Calculated properties

| formula | symmetry | case | functional | remark | result |
|---|---|---|---|---|---|
| single Na atom on freestanding 1H-WS₂ monolayer with two adjacent S column vacancies (four S atoms missing) | - | - | HSE06+rVV10 on r2SCAN+rVV10 geometries | not checked against measurements | barrier to pass through the sheet from where it lands 4.71 eV |
| Li adatom on a free-standing 1H-MoTe₂ monolayer with a V_Te2 column vacancy (top and bottom Te of the same column missing) | - | at its landing site | r2SCAN+rVV10 | this method missed its lab check | distance from the sheet's mid-plane 2.48 Å |
| hafnon (hafnium(IV) silicate) | - | substitutional Bi on the Hf site (Bi(Hf)), Δμ_i = 0 for all elements, relative to the elemental phases | HSE | a hybrid suits this metal reservoir poorly; not checked against measurements | formation energy with Fermi level in mid gap 8.23 eV; most stable charge with Fermi level in mid gap -1 e; formation energy with Fermi level at valence band top (charge +1) 7.89 eV; formation energy with Fermi level at valence band top (charge 0) 9.77 eV; formation energy with Fermi level at valence band top (charge -1) 11.84 eV |
| the reaction Ni(Cp)* → Ni* + (Cp)* on Al/Ni-terminated NiAl(110) precovered with 12.8 Al per nm² | - | 0.94 nm² cell | optB88-vdW//rev-vdW-DF2 | this method puts whole depositions too far uphill; the surface itself rearranges | reaction energy (each species adsorbed separately) -0.13 eV |
| bare RuAl (110) substrate | - | C atom (bonded to 3 H and N; one of 4 alike) of intact adsorbed SiMe2(NMe2)2, surface coverage 1.00 nm⁻² | r2SCAN ΔSCF on r2SCAN+rVV10 geometries | not checked against measurements | initial-state part of the C 1s shift (relative to C bonded to 3 H and N in gaseous SiMe2(NMe2)2, after adding the adsorbate-free surface's work function) 1.73 eV |
| (2×1) Si(100) with one fluorine atom chemisorbed on each atom of the surface dimers | - | etch step F2(g) → F (on a further Si and a further Si) + F (on a further Si), with the surface's Si-Si parted (the first reaction of F2 near the C-Si back bond of (*Si)CF3; once the site has reacted with 2 F2; C in place of the reacting Si atom), A_cell = 1.18 nm² | RPBE//r2SCAN+rVV10 | not checked against measurements | adsorption energy before reaction (negative if bound) 0.14 eV; reaction energy (from the separated reactants to the product) -4.68 eV |
| monolayer H-MoTe2 on a polar monolayer of α-In2Se3-type Ga2S3 | - | 1×1 on 1×1 cells, the polar layer strained to fit, the polar layer's dipole away from H-MoTe2, which lies on its sixfold side | rev-vdW-DF2 | not checked against measurements | valence band maximum relative to the vacuum above -5.108 eV; conduction band minimum relative to the vacuum above -4.837 eV |
| 3C-carborundum | F-43m | substitutional Sr on the Si site (Sr(Si)) | r2SCAN with HSE06 band edges | - | zero phonon line (hole capture at charge 0) 1.15 eV; relaxation energy (hole capture at charge 0) 0.22 eV; mean phonon energy (hole capture at charge 0) 76 meV; lower bound on the Huang Rhys factor (hole capture at charge 0) 2.8; classical barrier to nonradiative capture (hole capture at charge 0) 1.01 eV; emission width at 300 K (hole capture at charge 0) 0.32 eV |